Simulation summary

Ni₃PtO₆ (space group P2₁/c) by r2SCAN+U => N(E_F) including spin-orbit coupling 0.31 per eV per atom
Ag₂SbTeS₄ (space group C2/c) by r²SCAN => N(E_F) including spin-orbit coupling 0.38 per eV per atom
La3PTe2 (space group P-3m1) by r2SCAN+rVV10 => N(E_F) including spin-orbit coupling 0.46 per eV per atom
La2RhPt7P (space group Amm2) by r²SCAN => N(E_F) including spin-orbit coupling 0.45 per eV per atom, cohesive energy per atom with spin-orbit coupling (SOC) 5.71 eV per atom
Ca₃Pa₂PuAs₆ (space group C2/m) by r2SCAN+rVV10 => N(E_F) including spin-orbit coupling 0.72 per eV per atom
Cs2PdI6 (space group Fm-3m) by r2SCAN+rVV10 => N(E_F) including spin-orbit coupling 0.07 per eV per atom
CaSn₃S₄ (space group Cmmm) by r²SCAN => N(E_F) including spin-orbit coupling 0.003 per eV per atom
NiPt₉In₂ (space group P4/mmm) by r²SCAN => N(E_F) including spin-orbit coupling 0.88 per eV per atom
Ti₃TaZn (space group C2/m) by r²SCAN => N(E_F) including spin-orbit coupling 0.89 per eV per atom, cohesive energy per atom with spin-orbit coupling (SOC) 4.63 eV per atom
CaScAgAu (space group F4̄3m) by r²SCAN => N(E_F) including spin-orbit coupling 0.61 per eV per atom
Sr2AlSnTe5 (space group Cmc21) by r2SCAN+rVV10 => N(E_F) including spin-orbit coupling 0.28 per eV per atom
TiSbSe₃ (space group Pnma) by r2SCAN+rVV10 => N(E_F) including spin-orbit coupling 0.12 per eV per atom